DFT results

* trigonal ordered Ga0.5Al0.5N [P3m1]: r2SCAN average volume per atom 10.9 A^3/atom